DFT results

formula	space group	theory	magnetic moment [Bohr magnetons per atom]
MgNiTc2O6	R32	r²SCAN+U	0.0